Q: What does DFT-LDA give for a (11-20) film of KCuCl2 (film thickness ~10 Å, plane indexed on the ordered lattice, Na replacing the outermost K atoms)?
A: The E_vac − E_VBM is 5.94 eV.

Q: What does AM05 give for the (010) surface of Ba2AuCu in Amm2 (11.3 Å film)?
A: The workfunction is 1.54 eV.

Task: estimate the HSE12 result for the (11-20) surface of IrZnIn2 in P63/mmc (11.1 Å film).
Answer: workfunction 4.42 eV

Task: estimate the HISS result for the (11-20) In4GaTe3Se2 surface in R-3m, rhombohedral (8.4 Å slab).
Answer: DOS within ~0.2 eV of EF 0.204 states/eV per atom

Q: What does GGA-PBEsol give for Zr substituting for V in NbVO5 in Pnma (1 in 4) (remark: doubtful)?
A: The net spin magnetic moment per cell is 0.478 μ_B and the maximum spin magnetic moment on a single atom is 0.059 μ_B.

Q: What does PET-MAD-S 1.6 (machine-learned potential) give for HfSn3S8 in R-3m, rhombohedral?
A: The formation energy referenced to the Fd-3m phases of SnS2 and HfS2 is 29.35 meV per atom.

Q: What does DFT-LDA give for CaPtGe in Imm2, orthorhombic?
A: The computed bandgap is 0.00 eV.

Task: estimate the HSE result for Cu2ZnBr4 in P-42m, tetragonal.
Answer: formation energy per atom -0.79 eV atom⁻¹

Task: estimate the HSE06+D3 result for a sheet of LiYI4 in P2/m, monoclinic (2L).
Answer: cleavage energy 0.13 J/m^2

Q: What does PET-OMat-S (machine-learned potential) give for neutral scandium on the yttrium site (site 3 of 3) in Y3Sc4AlN8 in P2, monoclinic (32-atom supercell, elemental reference states)?
A: The defect formation energy is -0.56 eV.

Task: estimate the MS0 result for MnReFe4Al6 in C2/m, monoclinic.
Answer: computed bandgap 0.00 eV

Task: estimate the r²SCAN result for Ti substituting for Nb in Nb2GaC MAX phase in P63/mmc (1 in 16).
Answer: lattice constant a 3.131 Å, cell length c 13.56 Å, mean dopant–neighbour distance over the 3 closest atoms 2.132 Å and relative change in mean atomic volume -0.435 %

Q: What does HSE give for the (100) Nb2In5 surface in P4/mbm, tetragonal (5.0 Å slab)?
A: The DOS within ~0.2 eV of EF is 0.540 states/eV per atom.

Q: What does HSE give for a neutral potassium vacancy in KMgAuSe2 in P2/c, monoclinic (30-atom supercell, elemental reference states) (remark: doubtful: it includes the strain energy of another functional's geometry)?
A: The defect formation energy is 3.63 eV.

Q: What does r²SCAN give for the (010) Cd4HgS3Te2 surface in Cm, monoclinic (6.5 Å slab)?
A: The E_vac − E_VBM is 5.71 eV.

Task: estimate the HSE result for substitutional sodium on the strontium site (9-fold site) in Sr5Ag2In in Fmmm, orthorhombic (sublattice concentration 1/20).
Answer: DOS within ~0.4 eV of EF 0.589 states/eV per atom

Q: What does HSE give for Ni2ZnPb4 in C2/m, monoclinic?
A: The volume is 21.9 Å^3/atom.

Task: estimate the HISS result for neutral tin on the lanthanum site (site 1 of 2) in La8Sn5Te in I-4, tetragonal (28-atom host supercell).
Answer: DOS within ~0.4 eV of EF 0.536 states/eV per atom

Q: What does PBEsol+DMFT give for the (11-20) epsilon′-iron monohydride surface (5.2 Å slab)?
A: The largest long-lived d-shell local moment in the paramagnetic state is 2.477 μ_B and the maximum short-time (τ = 0) d-shell moment is 2.690 μ_B.

Task: estimate the HSE result for the (010) In4GaAs4Sb surface in Imm2, orthorhombic (8.6 Å slab) (remark: doubtful: it includes the strain energy of another functional's geometry).
Answer: surface energy 0.49 J/m^2

Q: What does GGA-PBEsol give for InGaAl3P5 in Imm2, orthorhombic?
A: The polycrystalline longitudinal sound velocity is 6.538 km/s, the transverse sound velocity vt of the polycrystalline aggregate is 3.638 km/s and the Debye temperature ΘD from the average sound velocity is 435.2 K.

Q: What does vdW-DF-cx give for the (100) surface of CaZn2GaAl in Imm2 (6.1 Å film)?
A: The DOS within ~0.2 eV of EF is 0.564 states/eV per atom.

Q: What does r2SCAN+rVV10 give for a sheet of FeWO4Cl in P4/nmm, tetragonal (2L) (remark: not the ground state)?
A: The electron affinity (EA) is 6.59 eV.

Q: What does r²SCAN give for Cd2SiGeO6 in R3, rhombohedral?
A: The computed bandgap is 2.65 eV.

Q: What does MACE-MPA-0+D3(BJ) (machine-learned potential) give for ScAgTe2O8 in Cmmm, orthorhombic?
A: The volume is 12.9 Å^3/atom.

Task: estimate the PBEsol+DMFT result for substitutional cobalt on the iron site in LaFeCN in P4/nmm, tetragonal (sublattice concentration 1/8).
Answer: largest long-lived d-shell local moment in the paramagnetic state 0.211 μ_B and maximum short-time (τ = 0) d-shell moment 1.754 μ_B

Q: What does LAK give for a neutral potassium vacancy in RbKNaSb in F-43m, cubic (32-atom host supercell)?
A: The maximum spin magnetic moment on a single atom is 0.056 μ_B.

Task: estimate the r²SCAN result for La3Au2Ag3 in P-62m, hexagonal.
Answer: formation energy per atom -0.54 eV atom⁻¹

Q: What does MACE-MPA-0 (machine-learned potential) give for MnGaB in Cmmm, orthorhombic?
A: The volume is 11.0 Å^3/atom.

Task: estimate the GGA-PBEsol result for Ge4C in C2/m, monoclinic.
Answer: transverse sound velocity vt of the polycrystalline aggregate 3.418 km/s and Debye temperature ΘD from the average sound velocity 429.9 K

Task: estimate the r2SCAN+D3(BJ) result for a neutral bromine vacancy in PdSe6Br2 in P-1, triclinic (27-atom supercell, elemental reference states).
Answer: defect formation energy 2.33 eV

Task: estimate the GGA-PBEsol result for the (110) surface of Hf2FeCu in Fm-3m (8.9 Å film).
Answer: workfunction 4.08 eV